Within r2SCAN+rVV10, a C atom (in C4H12N, which has no bond to the surface; bonded to 2 H, N and C) of reacted BuNH2 (turned into C4H12N (with H from the slab, with no bond to the surface)) on O/TiN(111) (1 ML in bulk-continuation N sites, 1/3 of the O present as OH) (at a coverage of 1.08/nm²) (remark: an idealized termination; other products may be lower) is found to have a bond length C-H of 1.09 Å, a bond length C-N of 1.48 Å, a bond length C-C of 1.52 Å and a height above the adsorbate-free surface's top heavy atom of 3.3 Å. Within DFT (r2SCAN), an isolated [100] nanowire with a diameter of 1.07 nm, made of Au [Fm-3m] (periodic cell of 21 atoms, current parallel to the wire, at 300 K) (remark: not checked against measurements) is found to have a ballistic conductance (Fermi level shifted by -0.2 eV) of 9.99 G₀, a ballistic conductance (Fermi level shifted by -0.1 eV) of 10.1 G₀, a ballistic conductance (Fermi level shifted by +0.1 eV) of 11.7 G₀ and a ballistic conductance (Fermi level shifted by +0.2 eV) of 11.7 G₀. splitting of chemisorbed MoO(OH)Br2 into adsorbed MoO2Br2 and a hydrogen adatom on Si-terminated Mo3Si(110) was studied in r2SCAN+rVV10//rev-vdW-DF2 (remark: this method puts whole depositions too far uphill), where its reaction energy (each species adsorbed separately) equals -0.04 eV. Within HSE06 (relaxed in HSE06), interstitial O in amorphous InGaZnO4 (at a site where it rests at charge 0 as a peroxide ion, with O bonded to Ga at 1.96 Å, Zn at 2.07 Å, In at 2.38 Å, and O bonded to Ga at 2.05 Å, Ga at 2.12 Å, In at 2.38 Å, Fermi level at the conduction band minimum, against ½O2) (remark: a learned potential made the glass; not checked against measurements, and a related check on crystals missed; one site in one model) is found to have a formation energy (charge 0) of 0.76 eV.